DFT results

Ga1 In5 S2 Se4 (Cm, no. 8), 2D sheet, number of layers: 2 by PET-OMat-S+D3(BJ) (machine-learned potential) → cleavage energy 0.31 J m-2
Bi1 Sb1 Se3 (R3m, no. 160), 2D sheet, number of layers: 2 by PBE+D3(BJ) → cleavage energy 0.42 J m-2
As1 Cl1 Ta1 (R3m, no. 160), 2D sheet, number of layers: 3 by rev-vdW-DF2 → cleavage energy 0.46 J m-2
molybdite (MoO3), 2D sheet, layer number N = 1 by rev-vdW-DF2 → cleavage energy 0.28 J m-2
Fe1 H4 Mn1 O4 (P2/m, no. 10), 2D sheet, layer number N = 1 by rVV10 (remark: not the ground state) → cleavage energy 0.60 J m-2
InGaSe2 (Cm), sheet, 1 layer by r2SCAN+D3(BJ) → cleavage energy 0.32 J m-2
N2 Pb1 Si1 (P3m1, no. 156), 2D sheet, number of layers: 3 by PET-OMat-S+D3(BJ) (machine-learned potential) → cleavage energy 0.46 J m-2
YCl (R-3m), sheet, 2 layers by LDA → cleavage energy 0.19 J m-2
1T-SnSe2 (P-3m1), sheet, 3 layers by PBE+D3(BJ) → cleavage energy 0.38 J m-2
Mo1 Re1 S4 (Pm, no. 6), 2D sheet, number of layers: 2 by rev-vdW-DF2 → cleavage energy 0.47 J m-2
Sn4SeS3 (Pm), sheet, 1 layer by rev-vdW-DF2 → cleavage energy 0.51 J m-2
CrBr2 (C2/m), sheet, 2 layers by MACE-MPA-0+D3(BJ) (machine-learned potential) (remark: not the ground state) → cleavage energy 0.31 J m-2